When AgIO2F2 in Cmcm, orthorhombic is calculated with r2SCAN+rVV10 shifted to the HSE06 gap, the lowest photon energy with direct absorption coefficient α_dir ≥ 1 μm⁻¹ is 4.44 eV, the calculated onset–gap separation (E_onset − E_gap) is 0.18 eV, the lowest photon energy with direct absorption coefficient α_dir ≥ 10 μm⁻¹ is 4.61 eV, the coefficient of direct absorption for 589 nm light is 0.00 per μm and the theoretical maximum power conversion efficiency of a 0.5 μm thick solar cell from direct absorption is 0.0 %.

When C9H15NO2 in P1, triclinic is calculated with r2SCAN+rVV10 shifted to the HSE06 gap, the lowest photon energy with direct absorption coefficient α_dir ≥ 1 μm⁻¹ is 5.47 eV, the calculated onset–gap separation (E_onset − E_gap) is 0.22 eV, the lowest photon energy with direct absorption coefficient α_dir ≥ 10 μm⁻¹ is 6.93 eV, the coefficient of direct absorption for 589 nm light is 0.00 per μm and the theoretical maximum power conversion efficiency of a 0.5 μm thick solar cell from direct absorption is 0.0 %.

We ran r2SCAN shifted to the HSE06 gap on Cs2Na(NH2)3 in P42/m and found that its lowest photon energy with direct absorption coefficient α_dir ≥ 1 μm⁻¹ is 3.27 eV, its calculated onset–gap separation (E_onset − E_gap) is 0.22 eV, its lowest photon energy with direct absorption coefficient α_dir ≥ 10 μm⁻¹ is 5.29 eV, its coefficient of direct absorption for 589 nm light is 0.00 per μm and its theoretical maximum power conversion efficiency of a 0.5 μm thick solar cell from direct absorption is 2.3 %.

When TbNi(SO4)(OH)3 in P2_12_12_1, orthorhombic is calculated with r2SCAN+U shifted to the HSE06 gap (remark: 4f levels left out), the lowest photon energy with direct absorption coefficient α_dir ≥ 1 μm⁻¹ is 6.03 eV, the calculated onset–gap separation (E_onset − E_gap) is 0.63 eV, the lowest photon energy with direct absorption coefficient α_dir ≥ 10 μm⁻¹ is 6.87 eV, the coefficient of direct absorption for 589 nm light is 0.00 per μm and the theoretical maximum power conversion efficiency of a 0.5 μm thick solar cell from direct absorption is 0.0 %.

When MgMn5Br12 in C2/m, monoclinic is calculated with r2SCAN+U+rVV10 shifted to the HSE06 gap, the lowest photon energy with direct absorption coefficient α_dir ≥ 1 μm⁻¹ is 4.88 eV, the calculated onset–gap separation (E_onset − E_gap) is 0.78 eV, the lowest photon energy with direct absorption coefficient α_dir ≥ 10 μm⁻¹ is 5.53 eV, the coefficient of direct absorption for 589 nm light is 0.00 per μm and the theoretical maximum power conversion efficiency of a 0.5 μm thick solar cell from direct absorption is 0.0 %.

When KYCrCl6 in C2/c is calculated with r2SCAN+U+rVV10 shifted to the HSE06 gap, the lowest photon energy with direct absorption coefficient α_dir ≥ 1 μm⁻¹ is 3.36 eV, the calculated onset–gap separation (E_onset − E_gap) is 0.06 eV, the lowest photon energy with direct absorption coefficient α_dir ≥ 10 μm⁻¹ is 6.31 eV, the coefficient of direct absorption for 589 nm light is 0.00 per μm and the theoretical maximum power conversion efficiency of a 0.5 μm thick solar cell from direct absorption is 0.3 %.

When K2CaCeO4 in P2/m, monoclinic is calculated with r2SCAN shifted to the HSE06 gap, the lowest photon energy with direct absorption coefficient α_dir ≥ 1 μm⁻¹ is 4.28 eV, the calculated onset–gap separation (E_onset − E_gap) is 0.15 eV, the lowest photon energy with direct absorption coefficient α_dir ≥ 10 μm⁻¹ is 4.76 eV, the coefficient of direct absorption for 589 nm light is 0.00 per μm and the theoretical maximum power conversion efficiency of a 0.5 μm thick solar cell from direct absorption is 0.0 %.

We ran r2SCAN+rVV10 shifted to the HSE06 gap on C4H22Cl3NdO10 in P-1, triclinic (remark: 4f levels left out) and found that its lowest photon energy with direct absorption coefficient α_dir ≥ 1 μm⁻¹ is 7.08 eV, its calculated onset–gap separation (E_onset − E_gap) is 0.36 eV, its lowest photon energy with direct absorption coefficient α_dir ≥ 10 μm⁻¹ is 7.76 eV, its coefficient of direct absorption for 589 nm light is 0.00 per μm and its theoretical maximum power conversion efficiency of a 0.5 μm thick solar cell from direct absorption is 0.0 %.